When GeO₈Si₃ in C2 is calculated with DFT (PBEsol), the volume is 15 Å³ per atom.

When CdHfNi in P6̄2m is calculated with DFT (PBE), the volume is 17 Å³ per atom.